amorphous SiO2 surface bearing 4.1 OH per square nanometre, etch step (*O)2Si(OH)2 + H2O(g) + H2O(g) → (*O)Si(OH)3 + *OH + H2O(g) (H2O breaking the Si-O back bond, with a second H2O as the proton's relay), initial Si site coordination: 4 O at 1.60/1.63/1.64/1.64 Å, A_cell = 1.45 nm²
functional: r²SCAN+rVV10
remark: one patch of a glass that a learned potential made; one site of one small amorphous model; the surface is metastable, as it has a lower form
lower bound on the transition state's imaginary frequency: 250 cm-1